Computed values

- dried amorphous SiO2 with 1.4 × 10¹⁴ free OH/cm² and strained, exposed surface Si, reaction HfCl4 → HfCl3* + Cl* at a full inhibitor layer of (dimethylamino)trimethylsilane (bound by SiMe3(NMe2) → SiC3H9* + C2H6N*; 0.7 per nm²), 1.45 nm² periodic slab, gas held at 10 Pa: transition-state theory on r2SCAN+rVV10 (remark: not checked against measurements; one patch of a glass that a learned potential made; the slab has a lower form; with estimated vibrations) log10 of the forward prefactor in s⁻¹ at 250 °C, with the adsorbed state as the initial state 13.1, log10[k(250 °C)/s⁻¹] for the adsorbed precursor state reacting 5.0
- clean Ru(0001), reaction Ru(EtCp)2 → C14H17Ru* + H* (by C-H scission; Ru(EtCp)2 = bis(ethylcyclopentadienyl)ruthenium) at a full inhibitor layer of 1-octanethiol (bound by OctSH → C8H17S* + ½ H2; 5.7 per nm²), 1.57 nm² periodic slab, gas held at 10 Pa: transition-state theory on r2SCAN+rVV10 (remark: not checked against measurements; from a constrained structure, not a true saddle; the inhibitors move aside, over an unknown barrier; with estimated vibrations) log10 of the forward prefactor in s⁻¹ at 250 °C, with the adsorbed state as the initial state 12.8, log10[k(250 °C)/s⁻¹] for the adsorbed precursor state reacting -66.2
- clean W(110), reaction [C4H9S]* + MoF6 → F* + [C4H9S]MoF5* at a full inhibitor layer of butanethiol (bound by BuSH → C4H9S* + ½ H2; 6.1 per nm²), 1.48 nm² periodic slab, gas held at 10 Pa: transition-state theory on r2SCAN+rVV10 (remark: not checked against measurements; each molecule is taken to wait as the bound ion; from a constrained structure, not a true saddle; the adsorbed precursor is ionized, so this holds only at about one per cell; the top may be a constrained point on the way into the layer; with estimated vibrations) log10 of the forward prefactor in s⁻¹ at 400 °C, with the adsorbed state as the initial state 12.2, log10[k(400 °C)/s⁻¹] for the adsorbed precursor state reacting -3.6
- OH-terminated monoclinic HfO2(-111) (2.3 terminal and 2.3 bridging OH nm⁻²), reaction BuSH → SBu* + H* (by S-H scission; BuSH = butanethiol), 1.31 nm² periodic slab, gas held at 10 Pa: transition-state theory on r2SCAN+rVV10 (remark: this method missed its lab check on sticking probabilities; with estimated vibrations) log10 of the forward prefactor in s⁻¹ at 250 °C, with the adsorbed state as the initial state 12.7, log10[k(250 °C)/s⁻¹] for the adsorbed precursor state reacting 12.3
- clean Cu(111), reaction HfI4 → HfI3* + I* at a full inhibitor layer of acetic acid (bound by AcOH → C2H3O2* + ½ H2; 6.7 per nm²), less one molecule per cell,, 1.48 nm² periodic slab, gas held at 10 Pa: transition-state theory on r2SCAN+rVV10 (remark: not checked against measurements; from a constrained structure, not a true saddle; the inhibitors move aside, over an unknown barrier; the top may be a constrained point on the way into the layer; with estimated vibrations) log10 of the forward prefactor in s⁻¹ at 250 °C, with the adsorbed state as the initial state 13.1, log10[k(250 °C)/s⁻¹] for the adsorbed precursor state reacting 7.8, lg(k_rev/s⁻¹), T = 250 °C -12.4, log10 γ (γ = reaction probability per collision) at 250 °C -4.1
- pristine TiN(100), reaction [C5H7N2]* + Mo(CO)6 → [C5H7N2]Mo(CO)5* + CO at a full inhibitor layer of 1,3-dimethylimidazol-2-ylidene (bound by IMe → C5H7N2* + ½ H2; 3.4 per nm²), 1.78 nm² periodic slab, gas held at 10 Pa: transition-state theory on r2SCAN+rVV10 (remark: not checked against measurements; from a constrained structure, not a true saddle; its electronic state is in doubt; the adsorbed precursor is ionized, so this holds only at about one per cell; with estimated vibrations) log10 of the forward prefactor in s⁻¹ at 250 °C, with the adsorbed state as the initial state 10.6, log10[k(250 °C)/s⁻¹] for the adsorbed precursor state reacting -20.9
- Cl/Si0.5Ge0.5(100)-(2×1) (two Cl per dimer, one on each atom), reaction SiH3Cl → SiH3* + Cl* (opening one of the surface's Si-Ge bonds), 1.22 nm² periodic slab, gas held at 10 Pa: transition-state theory on r2SCAN+rVV10 (remark: this method missed its lab check on sticking probabilities; a lower path may exist; one random arrangement of the alloy; with estimated vibrations) log10 of the forward prefactor in s⁻¹ at 250 °C, with the adsorbed state as the initial state 11.0, log10[k(250 °C)/s⁻¹] for the adsorbed precursor state reacting -12.2
- clean C54-TiSi2(001) surface, reaction Hf(NMe2)4 → Hf(NMe2)3* + NMe2* (Hf(NMe2)4 = tetrakis(dimethylamido)hafnium) at a full inhibitor layer of ethanol (bound by EtOH → C2H5O* + H*; 5.1 per nm²), 1.57 nm² periodic slab, gas held at 10 Pa: transition-state theory on r2SCAN+rVV10 (remark: not checked against measurements; from a constrained structure, not a true saddle; the inhibitors move aside, over an unknown barrier; the slab has a lower form; with estimated vibrations) log10 of the forward prefactor in s⁻¹ at 250 °C, with the adsorbed state as the initial state 8.1, log10[k(250 °C)/s⁻¹] for the adsorbed precursor state reacting -16.6
- bare Mo(110), reaction [C12H28NSi]* + MoCl5 → Cl* + [C12H28NSi]MoCl4* at a full inhibitor layer of (dimethylamino)dimethyl(octyl)silane (bound by SiMe2(nOct)(NMe2) → SiC12H28N* + ½ H2; 2.6 per nm²), 1.54 nm² cell, gas at 10 Pa: transition-state theory on r2SCAN+rVV10 (remark: not checked against measurements; each molecule is taken to wait as the bound ion; from a constrained structure, not a true saddle; the adsorbed precursor is ionized, so this holds only at about one per cell; the top may be a constrained point on the way into the layer; with estimated vibrations) log10 of the forward prefactor in s⁻¹ at 400 °C, with the adsorbed state as the initial state 12.2, log10[k(400 °C)/s⁻¹] for the adsorbed precursor state reacting 0.1
- native oxide of Co metal (wurtzite CoO(0001) model, 5.7 bridging OH groups per nm²), reaction O-H* + Mo(NtBu)2(NMe2)2 → O-Mo(NtBu)(NHtBu)(NMe2)2* (Mo(NtBu)2(NMe2)2 = bis(tert-butylimido)bis(dimethylamido)molybdenum), 1.40 nm² periodic slab, gas held at 10 Pa: transition-state theory on r2SCAN+rVV10 (remark: this method missed its lab check on sticking probabilities; with estimated vibrations) log10 of the forward prefactor in s⁻¹ at 250 °C, with the adsorbed state as the initial state 12.7, log10[k(250 °C)/s⁻¹] for the adsorbed precursor state reacting 9.7
- amorphous MoO3, OH coverage 4.1 nm⁻² (native MoOx model), reaction [C2H5O]* + Ru(tmm)(CO)3 → [C2H5O]Ru(tmm)(CO)2* + CO (Ru(tmm)(CO)3 = tricarbonyl(trimethylenemethane)ruthenium) at a full inhibitor layer of ethanol (bound by EtOH + OH* → C2H5O* + H2O; 3.4 per nm²), less one molecule per cell,, 1.46 nm² periodic slab, gas held at 10 Pa: transition-state theory on r2SCAN+rVV10 (remark: not checked against measurements; from a constrained structure, not a true saddle; one patch of a glass that a learned potential made; with estimated vibrations) log10 of the forward prefactor in s⁻¹ at 250 °C, with the adsorbed state as the initial state 13.4, log10[k(250 °C)/s⁻¹] for the adsorbed precursor state reacting -4.4
- non-crystalline Si3N4 with 4.3 surface NH2 and 4.3 surface NH per square nanometer, reaction N-H* + HfCp(NMe2)3 → N-Hf(NMe2)3* + CpH (HfCp(NMe2)3 = (cyclopentadienyl)tris(dimethylamido)hafnium), 1.16 nm² periodic slab, gas held at 10 Pa: transition-state theory on r2SCAN+rVV10 (remark: this method missed its lab check on sticking probabilities; a lower, reacted state exists; crowded by its periodic images; its edge-sharing tetrahedra may be unusually reactive; one patch of a glass that a learned potential made; the slab has a lower form; with estimated vibrations) log10 of the forward prefactor in s⁻¹ at 250 °C, with the adsorbed state as the initial state 11.1, log10[k(250 °C)/s⁻¹] for the adsorbed precursor state reacting -1.1
- amorphous WO3 with 4.1 OH per nm² (a model of tungsten's native oxide), reaction O-H* + MoCl5 → O-MoCl4* + HCl at a full inhibitor layer of ethanol (bound by EtOH + OH* → C2H5O* + H2O; 3.4 per nm²), less one molecule per cell,, 1.46 nm² cell, gas at 10 Pa: transition-state theory on r2SCAN+rVV10 (remark: not checked against measurements; a lower path may exist; from a constrained structure, not a true saddle; one patch of a glass that a learned potential made; the products lie above the transition state; with estimated vibrations) log10 of the forward prefactor in s⁻¹ at 400 °C, with the adsorbed state as the initial state 13.6, log10[k(400 °C)/s⁻¹] for the adsorbed precursor state reacting 5.2
- clean Rh(111), reaction MoO2Cl2 → MoOCl2* + O* at a full inhibitor layer of aniline (bound by aniline → C6H6N* + ½ H2; 3.0 per nm²), 0.99 nm² periodic slab, gas held at 10 Pa: transition-state theory on r2SCAN+rVV10 (remark: not checked against measurements; an unconfirmed saddle; r2SCAN+rVV10's magnetism here may be an artefact; with estimated vibrations) log10 of the forward prefactor in s⁻¹ at 400 °C, with the adsorbed state as the initial state 13.2, log10[k(400 °C)/s⁻¹] for the adsorbed precursor state reacting 2.1
- hydroxylated monoclinic ZrO2 (-111) surface with a bridging OH density of 4.5 nm⁻², reaction [C4H8O]H* + MoCl5 → [C4H8O]MoCl4* + HCl at a full inhibitor layer of butanal (bound by butanal + H* → C4H9O*; 3.0 per nm²), less one molecule per cell,, 1.33 nm² periodic slab, gas held at 10 Pa: transition-state theory on r2SCAN+rVV10 (remark: not checked against measurements; other bonds change too; with estimated vibrations) log10 of the forward prefactor in s⁻¹ at 400 °C, with the adsorbed state as the initial state 13.2, log10[k(400 °C)/s⁻¹] for the adsorbed precursor state reacting 9.3
- uncovered cubic TaN(100) in a distorted form, reaction Hf(NMe2)4 → Hf(NMe2)3* + NMe2* (Hf(NMe2)4 = tetrakis(dimethylamido)hafnium) at a full inhibitor layer of aniline (bound by aniline → C6H6N* + ½ H2; 3.9 per nm²), 1.54 nm² periodic slab, gas held at 10 Pa: transition-state theory on r2SCAN+rVV10 (remark: not checked against measurements; a structure isn't fully relaxed; from a constrained structure, not a true saddle; its electronic state is in doubt; the ideal slab's distortion is peculiar to this cell; with estimated vibrations) log10 of the forward prefactor in s⁻¹ at 250 °C, with the adsorbed state as the initial state 8.4, log10[k(250 °C)/s⁻¹] for the adsorbed precursor state reacting -31.4